Computed values

r²SCAN+rVV10 gives ZnHgSe<sub>2</sub> (space group #122) an elastic constant (C11) of 77.1 GPa, an elastic constant (C12) of 53.1 GPa, an elastic constant (C13) of 52.4 GPa, an elastic constant (C33) of 73.6 GPa, an elastic constant (C44) of 28.8 GPa and an elastic constant (C66) of 29.4 GPa.